Simulation summary

Calculations on ScY2AlN4 (space group I-4) with r²SCAN yield a calculated smallest direct gap of 2.604 eV.